Computed values

interstitial H near the interface of Al2O3 on Ge(001), 6.8 Å into the Ge from interface 2, the lower (001) face of Ge against Al2O3, bonded to 2 Ge at charge +1, bonded to 1 Ge at charge -1 | HISS (remark: one site in one model; shallow levels aren't counted) | most stable defect charge state with the Fermi energy at the top of the germanium valence band 1 e | equilibrium charge state at EF = EC in Ge -1 e